Simulation summary

Crystal  Case  Method  Remark  Result
Si(110)–SiO₂ interface  Si atom (bonded to 3 Si at 2.36 to 2.51 Å; 2.1 Å from the defect's centre; 4.4 Å into the Si from the interface) at a Si vacancy (charge 0; 4.8 Å into the Si from the interface) in a stack  HSE06 ΔSCF  atoms' shifts narrowly missed their lab check; one small model of the interface; the frozen core made Si's shifts 12% too large in test molecules  Si 2p chemical shift relative to the same atom in the absence of the defect 0.24 eV
Si  point defect Asᵢ, charge -1, atom: Si with 1 As at 2.26 Å and 3 Si at 2.29 to 2.37 Å, 2.3 Å from the defect  r2SCAN ΔSCF  such values missed their lab check; one k-point can split like atoms by about 0.3 eV; the frozen core may make Si's shifts 10 to 20% too large  Si 2p BE shift vs. pristine crystal -0.74 eV; initial-state Si 2p binding-energy shift with respect to the pristine crystal -0.54 eV; final-state term of the Si 2p CLS (referenced to the defect-free bulk) -0.20 eV
SiO2 on 4H-SiC(1-100)  Si atom (bonded to 3 O at 1.62 to 1.63 Å and 1 C at 1.87 Å; 0.5 Å into the amorphous SiO2 from the interface) in a stack  PBEsol ΔSCF on HSE06 geometries  atoms' shifts narrowly missed their lab check; one small model of the interface; the frozen core made Si's shifts 12% too large in test molecules; includes this model's interface dipole  core-level shift (CLS) of Si 2p from its mean binding energy at interior sites of the 4H-SiC 1.51 eV; initial-state Si 2p binding-energy shift, referenced to the average in the 4H-SiC interior 0.65 eV; core-hole screening contribution to the Si 2p shift with respect to the average line in the interior of the 4H-SiC 0.86 eV